lone Cu adatom on stepped Ir(111) at the B step (triangular microfacet) by transition-state theory on r2SCAN+rVV10 (remark: this method missed its lab check on barriers; the program warned about an electronic state; only a scale, as the barrier is under 3 kT) → rate per path of hopping on the terrace (400 °C) 1.2e+11 s⁻¹